HSE06 predicts that interstitial P in h-BN (μi = μi(pure element) for every species) (remark: a lower state may be missing; not checked against measurements) has a formation energy with Fermi level at valence band top (charge -3) of 17.54 eV.
r2SCAN with HSE06 band edges predicts that vanadium (V, which isn't a vacancy) on In's site in InAl3P4 in P-43m (an ordered alloy, in the growth that favours it most, with chemical potentials relative to the elements of -1.09 eV for V and 0 eV for In) (remark: not checked against measurements) has a formation energy with Fermi level at valence band top (charge +2) of 1.22 eV, a formation energy with Fermi level at valence band top (charge +1) of 1.15 eV, a formation energy with Fermi level at valence band top (charge 0) of 1.48 eV, a formation energy with Fermi level at valence band top (charge -1) of 3.54 eV, a formation energy with Fermi level at valence band top (charge -2) of 6.47 eV and a formation energy with Fermi level in mid gap of 1.48 eV.
r2SCAN with HSE06 band edges gives interstitial O in ZnSe (best-case growth conditions for incorporation, μ_O = -1.58 eV with the elemental standard state as zero) (remark: a lower state may be missing; not checked against measurements) a formation energy with Fermi level at valence band top (charge +1) of 1.68 eV.
r2SCAN with HSE06 band edges predicts that interstitial K in rhombohedral YOF in R-3m, No. 166 (best-case growth conditions for incorporation, μ_K = 0 eV with the elemental standard state as zero) (remark: a lower state may be missing; not converged with the cell's size; not checked against measurements) has a formation energy with Fermi level at valence band top (charge +1) of -1.04 eV and a formation energy with Fermi level in mid gap of 2.28 eV.
r2SCAN+rVV10 with HSE06 band edges predicts that Pb on Mo's site in 2H-MoSe2 in P63/mmc (in the growth that favours it most, with chemical potentials relative to the elements of -1.33 eV for Pb and -2.27 eV for Mo) (remark: not checked against measurements) has a formation energy with Fermi level at valence band top (charge +1) of 4.28 eV, a formation energy with Fermi level at valence band top (charge 0) of 4.38 eV, a formation energy with Fermi level at valence band top (charge -1) of 4.93 eV, a formation energy with Fermi level at valence band top (charge -2) of 5.91 eV and a formation energy with Fermi level in mid gap of 4.24 eV.
r2SCAN+rVV10 with HSE06 band edges gives Bi at the S position in 3R-MoS2 in R3m, No. 160 (Wyckoff site 3a, coordination number 3 with Mo ligands, mean distance 2.40 Å, optimal growth conditions for this dopant, elemental-referenced chemical potentials 0 eV (Bi) and -1.49 eV (S)) (remark: not converged with the cell's size; not checked against measurements) a formation energy with Fermi level at valence band top (charge +1) of 1.38 eV, a formation energy with Fermi level at valence band top (charge 0) of 1.24 eV, a formation energy with Fermi level at valence band top (charge -1) of 1.46 eV and a formation energy with Fermi level in mid gap of 0.74 eV.
r2SCAN+rVV10 with HSE06 band edges gives Li at the Cd position in CdMg3Te4 in P-43m, No. 215 (ordered alloy, under the most favorable growth conditions for the defect, Δμ_Li = -1.72 eV and Δμ_Cd = -0.94 eV relative to the elemental phases) (remark: not checked against measurements) a formation energy with Fermi level at valence band top (charge +1) of 1.27 eV, a formation energy with Fermi level at valence band top (charge -1) of 1.65 eV and a formation energy with Fermi level in mid gap of 0.27 eV.
r2SCAN with HSE06 band edges predicts that Ba at the In position in Al7InN8 in Cm, No. 8 (ordered alloy, μ(Ba) = -2.6 eV, μ(In) = 0 eV, with μ = 0 for each pure element) (remark: not converged with the cell's size; not checked against measurements) has a formation energy with Fermi level at valence band top (charge +1) of 5.68 eV, a formation energy with Fermi level at valence band top (charge -1) of 8.85 eV and a formation energy with Fermi level in mid gap of 6.59 eV.
r2SCAN with HSE06 band edges predicts that interstitial Ru in ZrPbO3 in Pbam, No. 55 (best-case growth conditions for incorporation, μ_Ru = 0 eV with the elemental standard state as zero) (remark: a lower state may be missing; not checked against measurements) has a formation energy with Fermi level at valence band top (charge +4) of -4.12 eV, a formation energy with Fermi level at valence band top (charge +3) of -2.76 eV, a formation energy with Fermi level at valence band top (charge +2) of -1.43 eV, a formation energy with Fermi level at valence band top (charge +1) of 0.63 eV, a formation energy with Fermi level at valence band top (charge 0) of 3.13 eV and a formation energy with Fermi level at valence band top (charge -1) of 6.59 eV.
HSE06 predicts that In at the Sb position in BiSbTe3 in P2/m, No. 10 (atomically ordered alloy, each species in equilibrium with its pure elemental phase) (remark: an unsure finite-size correction; a lower state may be missing; not checked against measurements) has a formation energy with Fermi level at valence band top (charge -2) of 0.60 eV.
r2SCAN+rVV10 with HSE06 band edges predicts that Sb on Te's site in rhombohedral Bi2Te3 in R-3m (on the 6c site with 3 Bi + 2 Te neighbours at a mean 3.36 Å, in the growth that favours it most, with chemical potentials relative to the elements of 0 eV for Sb and -0.43 eV for Te) (remark: not checked against measurements) has a formation energy with Fermi level at valence band top (charge +1) of 0.66 eV, a formation energy with Fermi level at valence band top (charge -1) of 0.75 eV and a formation energy with Fermi level in mid gap of 0.32 eV.
HSE06 gives Cu at the Nb position in B-Nb2O5 (μi = μi(pure element) for every species) (remark: a hybrid suits this metal reservoir poorly; not checked against measurements) a formation energy with Fermi level at valence band top (charge -4) of 20.06 eV.